r2SCAN+rVV10 run on alpha-mercurous molybdate [#15], uniaxial strain ∥ [001]: +2.4%, transverse dimensions constant finished: CBM effective mass = 0.58 m_e
DFT-PBE run on ordered CdS0.75Te0.25 [#8], pressure: 4 GPa finished: CBM effective mass = 0.11 m_e
DFT-PBE run on TaVO5 [Cm], +4.5% uniaxial strain along [100], other dimensions held (remark: doubtful) finished: CBM effective mass = 4.35 m_e
DFT-PBE run on K6MgTe4 [P63mc] finished: CBM effective mass = 0.27 m_e